Relaxed structures from a DFT study of Sb on Al's site at the Al core of the 90° Shockley partial in AlSb (F-43m)

They can include metastable forms and reference structures, such as a clean host or a free molecule. Learned potentials proposed many of the starting structures, and made any amorphous part.

The defect in the dipole's cell (Al287Sb289), relaxed in r2SCAN:
576
Lattice="21.3824 -21.4636 0.0156 23.9224 21.4636 -0.0279 0 0 17.4789" pbc="T T T"
Sb 22.254 -18.337 0.033
Al 24.746 -17.43 0.03
Sb 24.637 -14.754 0.019
Sb 17.073 -14.748 0.021
Al 19.599 -13.854 0.023
Al 27.12 -13.811 0.009
Sb 11.959 -11.183 0.025
Sb 19.565 -11.17 0.017
Sb 27.093 -11.149 0.005
Al 22.091 -10.281 0.013
Sb 22.131 -7.6 0.012
Al 9.367 -6.683 0.022
Al 17.09 -6.716 0.009
Al 24.657 -6.699 0.006
Al 32.141 -6.747 0.012
Sb 32.201 -4.077 0.005
Sb 9.264 -3.999 0.027
Sb 17.233 -4.028 0.008
Sb 24.792 -4.019 0.004
Al 4.172 -3.127 0.029
Al 19.807 -3.139 0.008
Sb 20.202 -0.474 0.01
Al 22.737 0.469 0.004
Sb 8.299 3.125 -0.005
Sb 23.05 3.134 0.002
Sb 38.597 3.08 0.02
Sb 15.635 3.399 -0.009
Al 33.328 3.938 0.037
Al 25.598 4.04 0.002
Al 41.114 4.032 0.007
Al 18.207 4.092 0.003
Sb 33.335 6.646 0.011
Sb 18.196 6.745 -0.001
Sb 25.7 6.716 0.003
Al 20.713 7.628 -0.001
Al 28.244 7.594 0.007
Al 35.88 7.565 0
Sb 20.722 10.293 0.001
Sb 28.27 10.277 0.004
Al 15.726 11.124 0.009
Al 23.233 11.189 -0.001
Al 30.805 11.166 0.009
Sb 15.701 13.773 0.035
Sb 23.186 13.861 -0.001
Sb 30.769 13.855 0
Al 18.188 14.688 -0.014
Al 25.698 14.755 -0.001
Sb 25.583 17.43 -0.002
Al 20.553 18.317 -0.009
Al 34.731 -3.29 0.14
Sb 3.805 -0.458 0.121
Al 8.649 0.442 0.079
Al 1.259 0.457 0.064
Sb 15.044 0.653 0.258
Sb 35.283 -0.679 0.594
Al 12.433 0.667 1.566
Sb 13.298 -3.916 2.029
Sb 37.864 -0.66 1.975
Al 13.252 -6.632 2.126
Sb 31.341 -0.492 2.116
Al 26.531 0.458 2.138
Sb 11.931 3.231 2.062
Al 9.465 7.647 2.126
Sb 18.49 -18.325 2.213
Al 20.999 -17.422 2.216
Sb 20.873 -14.747 2.206
Sb 28.362 -14.719 2.178
Al 15.756 -13.897 2.206
Al 23.383 -13.854 2.201
Sb 15.751 -11.189 2.197
Sb 23.346 -11.178 2.195
Sb 30.826 -11.17 2.169
Al 18.29 -10.288 2.204
Al 25.853 -10.271 2.193
Al 33.344 -10.347 2.181
Al 10.695 -10.249 2.214
Sb 33.334 -7.706 2.184
Sb 18.335 -7.593 2.209
Sb 25.886 -7.599 2.189
Sb 10.7 -7.531 2.205
Al 20.881 -6.709 2.198
Al 28.401 -6.709 2.18
Sb 5.489 -4.003 2.222
Sb 21.023 -4.024 2.205
Sb 28.508 -4.035 2.178
Al 38.265 -3.298 2.183
Al 31.028 -3.166 2.191
Al 15.934 -3.131 2.159
Al 23.575 -3.111 2.188
Sb 23.948 -0.445 2.184
Al 19.099 0.488 2.204
Al 42.8 0.471 2.192
Sb 4.607 3.116 2.199
Sb 19.323 3.147 2.208
Sb 26.86 3.126 2.175
Al 37.189 3.884 2.192
Al 29.451 3.977 2.185
Al 7.059 4.086 2.156
Al 21.847 4.051 2.193
Al 14.384 4.18 2.215
Sb 37.14 6.609 2.183
Sb 21.934 6.722 2.19
Sb 29.519 6.673 2.183
Sb 14.454 6.811 2.181
Al 16.975 7.62 2.195
Al 24.458 7.621 2.189
Al 32.073 7.555 2.211
Sb 16.977 10.269 2.197
Sb 24.486 10.298 2.189
Sb 32.092 10.265 2.193
Al 19.474 11.175 2.191
Al 27.012 11.19 2.189
Sb 19.424 13.838 2.192
Sb 26.978 13.872 2.189
Al 21.919 14.745 2.186
Al 29.503 14.776 2.192
Sb 21.797 17.415 2.184
Al 24.285 18.327 2.18
Sb 23.941 21 2.197
Al 35.84 -6.878 2.26
Sb 35.816 -4.243 2.34
Al 8.009 -3.049 2.253
Sb 16.594 -0.486 2.333
Al 5.102 0.461 2.281
Sb 34.543 3.045 2.266
Sb 7.711 -0.373 2.427
Al 33.828 0.448 2.478
Sb 12.792 -0.437 3.995
Sb 14.505 -7.526 4.347
Al 12.137 -3.052 4.28
Sb 41.492 -0.46 4.31
Al 38.895 0.434 4.312
Sb 15.576 3.134 4.34
Al 10.719 4.14 4.315
Sb 10.721 6.787 4.295
Sb 22.254 -18.336 4.401
Al 24.749 -17.431 4.399
Sb 17.066 -14.764 4.387
Sb 24.627 -14.76 4.387
Al 19.592 -13.866 4.388
Al 27.122 -13.857 4.379
Sb 11.962 -11.191 4.392
Sb 19.565 -11.182 4.383
Sb 27.077 -11.192 4.375
Al 22.09 -10.289 4.379
Al 29.579 -10.311 4.36
Al 14.487 -10.243 4.372
Sb 29.578 -7.659 4.366
Sb 22.132 -7.609 4.377
Al 32.095 -6.856 4.368
Al 17.065 -6.665 4.384
Al 24.654 -6.7 4.372
Al 9.447 -6.563 4.398
Sb 32.112 -4.223 4.362
Sb 39.463 -4.087 4.419
Sb 17.168 -3.96 4.401
Sb 24.789 -4.025 4.368
Sb 9.467 -3.824 4.404
Al 4.138 -3.135 4.396
Al 19.768 -3.112 4.381
Al 27.318 -3.118 4.365
Sb 3.77 -0.464 4.399
Sb 27.662 -0.454 4.363
Al 30.223 0.399 4.362
Al 1.233 0.456 4.394
Al 22.717 0.463 4.383
Sb 23.06 3.129 4.372
Sb 30.691 3.068 4.394
Sb 38.559 3.102 4.368
Sb 8.24 3.253 4.369
Al 18.082 4.038 4.386
Al 25.609 4.032 4.364
Al 41.098 4.015 4.36
Sb 33.329 6.64 4.418
Sb 18.179 6.702 4.38
Sb 25.715 6.714 4.365
Al 20.69 7.607 4.377
Al 28.26 7.602 4.366
Al 35.879 7.554 4.376
Al 13.214 7.653 4.374
Sb 13.212 10.292 4.365
Sb 20.71 10.277 4.378
Sb 28.297 10.295 4.367
Al 15.731 11.117 4.392
Al 23.22 11.18 4.375
Al 30.835 11.208 4.375
Sb 15.707 13.757 4.422
Sb 23.171 13.854 4.375
Sb 30.836 13.918 4.368
Al 18.176 14.712 4.387
Al 25.682 14.748 4.371
Sb 25.556 17.422 4.369
Al 20.532 18.336 4.362
Al 34.563 -3.293 4.496
Sb 20.14 -0.446 4.45
Al 15.265 0.47 4.459
Al 33.306 3.932 4.465
Al 8.817 0.664 4.709
Sb 34.15 -0.678 4.84
Al 11.166 0.67 5.81
Sb 30.828 -11.182 6.54
Sb 31.501 -0.648 6.467
Al 42.716 0.448 6.54
Al 26.462 0.471 6.543
Sb 11.924 3.171 6.451
Al 14.408 4.062 6.537
Sb 14.445 6.721 6.537
Al 9.475 7.63 6.501
Sb 26.968 13.851 6.549
Al 29.49 14.749 6.548
Sb 23.921 21.015 6.548
Sb 18.455 -18.338 6.582
Al 20.972 -17.44 6.582
Sb 20.857 -14.76 6.577
Sb 28.361 -14.718 6.577
Al 23.37 -13.868 6.573
Al 15.798 -13.849 6.572
Sb 15.77 -11.156 6.553
Sb 23.331 -11.19 6.567
Al 10.697 -10.254 6.578
Al 18.305 -10.271 6.563
Al 25.838 -10.287 6.557
Al 33.338 -10.326 6.564
Sb 33.323 -7.687 6.57
Sb 18.344 -7.584 6.555
Sb 25.863 -7.617 6.559
Sb 10.704 -7.536 6.577
Al 35.827 -6.834 6.609
Al 20.887 -6.706 6.558
Al 28.377 -6.737 6.553
Al 13.251 -6.615 6.553
Sb 28.464 -4.072 6.556
Sb 5.465 -4.038 6.565
Sb 21.022 -4.028 6.554
Sb 13.308 -3.9 6.551
Al 30.989 -3.264 6.555
Al 38.191 -3.174 6.59
Al 7.971 -3.071 6.574
Al 23.571 -3.118 6.552
Al 15.915 -3.044 6.611
Sb 23.926 -0.454 6.556
Sb 37.928 -0.497 6.58
Al 4.891 0.45 6.617
Al 18.839 0.462 6.627
Sb 4.6 3.125 6.571
Sb 19.288 3.115 6.563
Sb 26.838 3.134 6.555
Sb 34.748 3.087 6.624
Al 21.817 4.025 6.552
Al 29.416 4.006 6.56
Al 37.28 4.007 6.589
Al 7.063 4.089 6.582
Sb 21.931 6.701 6.555
Sb 29.506 6.694 6.558
Sb 37.197 6.697 6.562
Al 16.95 7.602 6.566
Al 24.455 7.602 6.55
Al 32.06 7.572 6.59
Sb 16.967 10.258 6.579
Sb 24.484 10.28 6.553
Sb 32.089 10.277 6.566
Al 19.464 11.173 6.564
Al 27.009 11.171 6.551
Sb 19.419 13.839 6.575
Al 21.909 14.761 6.557
Sb 21.787 17.436 6.557
Al 24.278 18.341 6.553
Sb 35.778 -4.196 6.655
Sb 7.381 -0.449 6.664
Sb 16.227 -0.37 6.787
Al 35.462 0.486 6.777
Sb 11.15 -0.438 8.306
Al 11.783 -3.039 8.633
Al 30.294 0.398 8.646
Al 10.742 4.116 8.642
Al 27.109 -13.83 8.749
Sb 27.071 -11.174 8.745
Al 14.493 -10.275 8.743
Al 29.579 -10.311 8.726
Sb 29.575 -7.662 8.737
Sb 14.535 -7.576 8.714
Al 17.087 -6.698 8.746
Al 24.645 -6.702 8.745
Sb 17.222 -4.016 8.741
Sb 24.773 -4.025 8.744
Al 19.791 -3.128 8.743
Al 27.301 -3.11 8.736
Sb 34.192 -0.662 8.743
Sb 20.169 -0.466 8.736
Sb 27.692 -0.451 8.702
Al 22.701 0.463 8.725
Sb 8.307 3.122 8.731
Sb 23.043 3.127 8.739
Sb 30.701 3.069 8.72
Sb 15.652 3.266 8.738
Al 25.59 4.034 8.738
Al 18.141 4.1 8.744
Sb 18.213 6.749 8.745
Sb 25.701 6.71 8.74
Sb 10.716 6.764 8.679
Al 13.219 7.621 8.717
Al 20.716 7.634 8.739
Al 28.244 7.59 8.744
Sb 13.215 10.264 8.72
Sb 20.729 10.297 8.743
Sb 28.272 10.274 8.742
Al 23.236 11.195 8.736
Sb 23.187 13.867 8.735
Sb 30.771 13.851 8.741
Al 25.698 14.759 8.734
Sb 25.582 17.434 8.729
Al 20.515 18.337 8.744
Sb 22.243 -18.343 8.766
Al 24.736 -17.439 8.766
Sb 17.068 -14.753 8.763
Sb 24.626 -14.765 8.757
Al 19.591 -13.855 8.763
Sb 11.958 -11.19 8.767
Sb 19.558 -11.169 8.755
Al 22.085 -10.283 8.752
Sb 22.12 -7.602 8.75
Al 32.085 -6.837 8.76
Al 9.368 -6.68 8.763
Sb 32.117 -4.207 8.757
Sb 39.428 -4.056 8.782
Sb 9.273 -3.999 8.767
Al 34.574 -3.261 8.827
Al 4.17 -3.124 8.762
Sb 3.79 -0.457 8.844
Sb 41.56 -0.458 8.761
Al 8.658 0.435 8.81
Al 1.236 0.45 8.778
Sb 38.58 3.076 8.767
Al 33.323 3.883 8.793
Al 41.093 4.024 8.75
Sb 33.337 6.607 8.76
Al 35.874 7.555 8.75
Al 15.716 11.149 8.759
Al 30.806 11.162 8.754
Sb 15.68 13.803 8.791
Al 18.156 14.743 8.751
Al 38.986 0.39 8.871
Al 15.091 0.686 9.07
Al 12.724 0.673 10.142
Sb 13.315 -3.9 10.763
Sb 11.943 3.179 10.802
Sb 20.871 -14.749 10.943
Sb 28.366 -14.725 10.916
Al 15.753 -13.897 10.948
Al 23.38 -13.858 10.94
Sb 15.75 -11.189 10.936
Sb 23.338 -11.183 10.934
Sb 30.831 -11.175 10.906
Al 33.353 -10.353 10.924
Al 18.287 -10.284 10.944
Al 25.845 -10.279 10.933
Sb 33.342 -7.715 10.925
Sb 18.328 -7.589 10.947
Sb 25.871 -7.609 10.93
Sb 10.705 -7.529 10.944
Al 20.873 -6.708 10.938
Al 28.383 -6.724 10.92
Al 13.254 -6.611 10.862
Sb 28.48 -4.053 10.918
Sb 21.007 -4.025 10.941
Al 30.992 -3.175 10.917
Al 15.953 -3.077 10.901
Al 23.555 -3.115 10.928
Sb 31.334 -0.51 10.901
Sb 37.569 -0.476 10.949
Sb 23.888 -0.447 10.922
Al 26.445 0.466 10.878
Al 42.811 0.464 10.915
Sb 4.606 3.114 10.932
Sb 19.314 3.125 10.924
Sb 26.847 3.128 10.917
Al 37.202 3.875 10.949
Al 21.828 4.039 10.926
Al 29.44 3.986 10.915
Al 7.06 4.08 10.886
Al 14.381 4.172 10.875
Sb 37.141 6.603 10.93
Sb 21.938 6.712 10.923
Sb 29.515 6.679 10.924
Sb 14.459 6.805 10.922
Al 9.472 7.642 10.861
Al 16.971 7.631 10.924
Al 24.457 7.619 10.924
Sb 16.976 10.281 10.935
Sb 24.488 10.296 10.923
Sb 32.097 10.252 10.935
Al 19.472 11.185 10.924
Al 27.012 11.191 10.924
Sb 19.424 13.848 10.924
Sb 26.98 13.873 10.922
Al 21.918 14.753 10.92
Al 29.504 14.779 10.927
Sb 21.799 17.42 10.913
Al 24.286 18.328 10.912
Sb 23.953 21 10.923
Sb 18.487 -18.329 10.95
Al 20.992 -17.426 10.951
Al 10.696 -10.248 10.954
Al 35.81 -6.762 10.986
Sb 35.781 -4.105 11.035
Sb 5.491 -4.001 10.954
Al 38.214 -3.055 10.959
Al 8.012 -3.047 10.988
Sb 16.56 -0.459 10.993
Al 5.103 0.46 11.003
Al 19.05 0.457 10.951
Sb 34.58 2.97 11.007
Al 32.079 7.536 10.952
Sb 7.708 -0.373 11.156
Al 33.961 0.329 11.162
Sb 12.753 -0.409 12.675
Al 39.063 0.412 12.933
Al 12.146 -3.015 13
Al 30.097 0.435 13.016
Sb 15.567 3.132 13.038
Al 10.727 4.133 13
Sb 10.723 6.783 13.035
Sb 22.255 -18.336 13.136
Al 24.75 -17.434 13.134
Sb 17.078 -14.754 13.125
Sb 24.63 -14.763 13.124
Al 19.6 -13.859 13.127
Al 27.124 -13.862 13.114
Sb 11.959 -11.197 13.132
Sb 19.567 -11.178 13.121
Sb 27.077 -11.197 13.112
Al 22.091 -10.288 13.119
Al 29.579 -10.32 13.094
Al 14.484 -10.245 13.11
Sb 29.573 -7.671 13.102
Sb 22.128 -7.609 13.116
Sb 14.502 -7.528 13.083
Al 32.095 -6.884 13.102
Al 17.064 -6.673 13.132
Al 24.648 -6.704 13.113
Al 9.448 -6.557 13.131
Sb 32.091 -4.257 13.079
Sb 39.468 -4.061 13.103
Sb 17.167 -3.97 13.133
Sb 24.774 -4.029 13.11
Sb 9.475 -3.819 13.138
Al 4.144 -3.135 13.127
Al 19.765 -3.119 13.127
Al 27.3 -3.129 13.1
Sb 3.791 -0.462 13.132
Sb 27.581 -0.459 13.089
Sb 41.622 -0.454 13.095
Al 1.259 0.459 13.116
Al 15.23 0.467 13.092
Al 22.717 0.467 13.138
Sb 23.058 3.132 13.107
Sb 30.679 3.072 13.124
Sb 38.598 3.084 13.113
Sb 8.241 3.257 13.105
Al 18.074 4.031 13.088
Al 25.603 4.042 13.099
Al 41.108 4.028 13.101
Sb 18.181 6.697 13.104
Sb 25.713 6.722 13.105
Al 35.877 7.547 13.113
Al 20.691 7.601 13.103
Al 28.256 7.613 13.101
Al 13.216 7.653 13.099
Sb 13.216 10.294 13.113
Sb 20.715 10.27 13.103
Sb 28.296 10.304 13.105
Al 15.726 11.152 13.116
Al 23.223 11.179 13.107
Al 30.835 11.212 13.108
Sb 15.699 13.801 13.127
Sb 23.178 13.851 13.104
Sb 30.838 13.922 13.104
Al 18.176 14.74 13.107
Al 25.686 14.748 13.105
Sb 25.564 17.421 13.1
Al 20.55 18.338 13.098
Sb 20.161 -0.456 13.177
Al 33.325 3.873 13.188
Sb 33.336 6.599 13.157
Al 34.526 -3.309 13.255
Al 8.802 0.666 13.441
Sb 34.088 -0.685 13.742
Al 11.168 0.677 14.504
Sb 31.437 -0.658 15.034
Sb 38.013 -0.483 15.197
Sb 11.899 3.175 15.176
Al 14.37 4.068 15.19
Al 9.475 7.638 15.231
Sb 18.476 -18.33 15.321
Al 20.988 -17.432 15.323
Sb 20.868 -14.754 15.316
Sb 28.363 -14.713 15.316
Al 15.799 -13.852 15.307
Al 23.379 -13.863 15.312
Sb 15.77 -11.159 15.291
Sb 23.337 -11.186 15.307
Sb 30.833 -11.172 15.28
Al 10.696 -10.253 15.313
Al 18.307 -10.278 15.304
Al 25.845 -10.285 15.295
Al 33.343 -10.316 15.307
Sb 33.34 -7.672 15.311
Sb 18.347 -7.593 15.298
Sb 25.869 -7.616 15.298
Sb 10.7 -7.536 15.313
Al 35.849 -6.832 15.342
Al 20.889 -6.712 15.302
Al 28.385 -6.745 15.29
Al 13.248 -6.626 15.289
Sb 28.465 -4.082 15.288
Sb 5.462 -4.036 15.304
Sb 21.027 -4.033 15.296
Sb 13.285 -3.906 15.281
Al 30.987 -3.28 15.255
Al 38.243 -3.166 15.288
Al 7.971 -3.077 15.302
Al 23.574 -3.119 15.298
Sb 23.931 -0.454 15.309
Al 26.458 0.482 15.289
Al 42.842 0.469 15.269
Sb 4.601 3.127 15.311
Sb 19.303 3.138 15.277
Sb 26.834 3.143 15.292
Al 21.838 4.038 15.289
Al 29.408 4.024 15.279
Al 37.304 3.996 15.306
Al 7.062 4.093 15.314
Sb 14.446 6.725 15.276
Sb 21.931 6.711 15.291
Sb 29.502 6.708 15.294
Sb 37.199 6.688 15.298
Al 16.953 7.602 15.281
Al 24.457 7.61 15.29
Al 32.06 7.575 15.309
Sb 16.967 10.259 15.297
Sb 24.483 10.286 15.292
Sb 32.088 10.279 15.298
Al 19.471 11.16 15.286
Al 27.009 11.175 15.291
Sb 19.433 13.822 15.278
Sb 26.967 13.854 15.289
Al 21.923 14.749 15.29
Al 29.49 14.751 15.284
Sb 21.811 17.421 15.283
Al 24.299 18.335 15.29
Sb 24.007 21.015 15.295
Sb 35.825 -4.188 15.381
Al 15.898 -3.126 15.357
Sb 7.387 -0.452 15.409
Sb 16.34 -0.431 15.372
Al 4.893 0.451 15.364
Al 18.951 0.491 15.364
Sb 34.764 3.061 15.391
Al 35.55 0.473 15.635
Sb 11.158 -0.448 17.028
Al 30.373 0.443 17.332
Al 11.78 -3.062 17.379
Sb 27.769 -0.451 17.4
Al 39.158 0.428 17.392
Sb 30.714 3.105 17.437
Al 10.724 4.132 17.355
Sb 10.708 6.775 17.419
Al 14.496 -10.278 17.481
Al 29.603 -10.273 17.465
Sb 14.535 -7.579 17.452
Sb 29.626 -7.609 17.476
Sb 39.482 -4.119 17.456
Al 27.327 -3.111 17.47
Sb 41.675 -0.466 17.465
Al 13.212 7.621 17.452
Sb 13.216 10.264 17.462
